Computed values

| Formula | Symmetry | Case | Method | Result |
|---|---|---|---|---|
| Ni4 Sc1 Si4 Zr2(100) surface | Immm | terminated by Ni4 Sc1 Si4 Zr2 over Ni4 Sc1 Si4 Zr2 | r²SCAN | out-of-plane displacement of outer scandium atoms (positive away from the slab centre) -0.06 Å; out-of-plane displacement of outer zirconium atoms (positive away from the slab centre) -0.04 Å; out-of-plane displacement of outer nickel atoms (positive away from the slab centre) -0.24 Å; out-of-plane displacement of outer silicon atoms (positive away from the slab centre) 0.12 Å |
| CaBPO5 | P3121 | (10-10) surface, ending in O (out of CaO) over O, P, Ca (out of CaO) and O | r²SCAN | out-of-plane displacement of outer oxygen atoms (positive away from the slab centre) -0.23 Å |
| Ba2 In1 La1 Se4(111) surface | P2/m | terminated by Se over Ba<sub>2</sub>LaInSe<sub>2</sub> | r2SCAN+rVV10 | out-of-plane displacement of outer selenium atoms (positive away from the slab centre) -0.24 Å |
| C14 ZrV<sub>2</sub>(10-10) surface | - | terminated by Zr<sub>2</sub>V over 2 V | r²SCAN | out-of-plane displacement of outer zirconium atoms (positive away from the slab centre) -0.12 Å; out-of-plane displacement of outer vanadium atoms (positive away from the slab centre) -0.04 Å |
| ω-phase FeCu<sub>2</sub>Al<sub>7</sub>(100) surface | - | terminated by Cu over 2 Al | r²SCAN | out-of-plane displacement of outer copper atoms (positive away from the slab centre) -0.22 Å |
| Ba3Si6O12N2 | P-3 | (10-10) surface, ending in Si over O | r²SCAN | out-of-plane displacement of outer silicon atoms (positive away from the slab centre) -0.43 Å |
| Mo2 O6 W1(100) surface | P4<sub>2</sub>/mnm | terminated by O over 2 O | r2SCAN+U | out-of-plane displacement of outer oxygen atoms (positive away from the slab centre) 0.06 Å |
| marcasite chromium diantimonide(010) surface | - | terminated by Sb over Cr | r²SCAN | out-of-plane displacement of outer antimony atoms (positive away from the slab centre) 0.22 Å |
| Hf2TlC | P63/mmc | (10-10) surface, ending in Tl (out of Hf2Tl) over 2 Hf (out of Hf2Tl) and 2 C | r²SCAN | out-of-plane displacement of outer thallium atoms (positive away from the slab centre) -0.02 Å |
| cubic zinc telluride(100) surface | - | terminated by a half-occupied layer of Zn over Te | r2SCAN+rVV10 | out-of-plane displacement of outer zinc atoms (positive away from the slab centre) -1.34 Å |
| ordered Hf<sub>0.5</sub>Ti<sub>0.5</sub>F<sub>3</sub>(01-12) surface | R-3m | terminated by F over HfTiF<sub>4</sub> | r2SCAN+U | out-of-plane displacement of outer fluorine atoms (positive away from the slab centre) -0.02 Å |
| Fe2 Ga1 Rh4 Zn1(101) surface | P4/mmm | terminated by a half-occupied layer of ZnGa over 2 Rh | r²SCAN | out-of-plane displacement of outer zinc atoms (positive away from the slab centre) -0.12 Å; out-of-plane displacement of outer gallium atoms (positive away from the slab centre) -0.18 Å |
| Au1 Cu1 F5(01-1) surface | P-1 | terminated by F over F and CuAuF | r²SCAN | out-of-plane displacement of outer fluorine atoms (positive away from the slab centre) 0.03 Å |
| La1 Rh3(0001) surface | R-3m | terminated by a half-occupied layer of Rh over La | r²SCAN | out-of-plane displacement of outer rhodium atoms (positive away from the slab centre) -0.17 Å |
| Mg2MoB6 | P6/mmm | (10-10) surface, ending in MgB2 over MoB2 | r²SCAN | out-of-plane displacement of outer boron atoms (positive away from the slab centre) -0.13 Å; out-of-plane displacement of outer magnesium atoms (positive away from the slab centre) 0.16 Å |
| Ca1 O6 Pb2 U1(010) surface | P2<sub>1</sub>/c | terminated by O over O | r²SCAN | out-of-plane displacement of outer oxygen atoms (positive away from the slab centre) -0.15 Å |
| Mg2 O3 Zn1(10-11) surface | P-3m1 | terminated by a half-occupied layer of Zn over O | r²SCAN | out-of-plane displacement of outer zinc atoms (positive away from the slab centre) -0.22 Å |
| Pd1 Pt2(001) surface | I4/mmm | terminated by a half-occupied layer of Pd over Pt | r²SCAN | out-of-plane displacement of outer palladium atoms (positive away from the slab centre) -0.20 Å |
| Ca2 N2 Zn1(001) surface | I4/mmm | terminated by Ca over N | r²SCAN | out-of-plane displacement of outer calcium atoms (positive away from the slab centre) 0.00 Å |
| Ba3 Ir1 O5(011) surface | Immm | terminated by a half-occupied layer of Ba over O, Ba and O | r²SCAN | out-of-plane displacement of outer barium atoms (positive away from the slab centre) -0.43 Å |
| TiAu2 | I4/mmm | (101) surface, ending in half a plane of Ti over Au | r²SCAN | out-of-plane displacement of outer titanium atoms (positive away from the slab centre) -0.45 Å |
| Ba1 Mg2 O3(101) surface | Immm | terminated by a half-occupied layer of Ba over O | r²SCAN | out-of-plane displacement of outer barium atoms (positive away from the slab centre) -0.21 Å |
| Ba1 Mn2 O3(011) surface | Immm | terminated by a half-occupied layer of Ba over O | r2SCAN+U | out-of-plane displacement of outer barium atoms (positive away from the slab centre) -0.30 Å |
| cubic Laves phase YCo<sub>2</sub>(111) surface | Fd-3m | terminated by a half-occupied layer of Co over Y | r²SCAN | out-of-plane displacement of outer cobalt atoms (positive away from the slab centre) -0.43 Å |